DFT results

HSE06 gives Gd2Si2O7 [#12] a calculated band-gap energy of 6.4 eV.